Computed values

| Compound | Symmetry | Method | Average volume per atom [Å³ per atom] |
|---|---|---|---|
| ordered Hg0.5Cd0.5I2 | C2/m | HSE06+D3 | 34.5 |
| hafnium indium antimonide Hf10In3Sb3 | P-62m | r2SCAN | 21.7 |
| Li6CuSi2 | P-3m1 | r2SCAN | 13.9 |
| wolframite-type ScTaO4 | - | r2SCAN | 11.7 |